Calculations on Mn on Si's site in diamond cubic Si (Fd-3m) (charge 0, spin 3/2, about C3v symmetry, nucleus: Si with 4 Si at 2.35 to 2.37 Å, 3.84 Å from the atom with the most spin, mean of 6 alike) with DD-PBE0 on HSE06 geometries (remark: may be spin-contaminated) yield an atomic spin population (Voronoi partitioning) of -0.014 electrons.